crystal  space group  system  theory  valence band maximum below the vacuum level [eV]
NaAlSi  P4/nmm  (100) surface, 8.1 Å film  AM05  3.04